DFT results

1. ZrS2 [P-3m1], cleavage on the (0001) plane, 1T polytype, cut between atomic planes 2.97 Å apart, with S outermost on both sides: r2SCAN+rVV10 traction (at a rigid opening of 1.05 Å) 1.29 GPa, traction (at a rigid opening of 1.4 Å) 1.03 GPa, traction (at a rigid opening of 1.9 Å) 0.66 GPa, traction (at a rigid opening of 2.6 Å) 0.37 GPa, traction (at a rigid opening of 3.6 Å) 0.20 GPa
2. reaction Ru(cymene)(chd)* → Ru(chd)* + cymene* on Ru(0001) precovered with 5.0 O per nm², 1.59 nm² cell, chd: 1,3-cyclohexadiene, cymene: p-cymene: rev-vdW-DF2 (remark: this method missed its lab check on clean surfaces' barriers; any barrier to entering the layer is left out; DFT didn't follow the whole path) energy of the transition state relative to the gas-phase reactant -0.51 eV